GGA-PBEsol predicts that intermetallic CaRhNi [Imma] has a bulk modulus of 124 GPa.
GGA-PBEsol predicts that KNa2SbSe3S [Cm] has a bulk modulus of 17 GPa.
DFT-LDA gives HgAt2 [P42/nmc] a bulk modulus of 19 GPa.
PET-MAD-S 1.6 (machine-learned potential) predicts that strontium orthosilicate (Sr2SiO4) [Fddd] has a bulk modulus of 92 GPa.
HSE predicts that intermetallic Sc3Pd2Pt [P4/mmm] has a bulk modulus of 126 GPa.
GGA-PBEsol predicts that intermetallic TiTa2Mo3 [Cmm2] has a bulk modulus of 216 GPa.
MACE-MPA-0 (machine-learned potential) gives LaAg2Al3 [P6/mmm] a bulk modulus of 84 GPa.
GGA-PBEsol predicts that La2NiZnSi2 (lanthanum nickel zinc silicide) [Pmm2] (remark: doubtful: it relaxed to a cell whose proportions differ from the given one's by over 8%) has a bulk modulus of 88 GPa.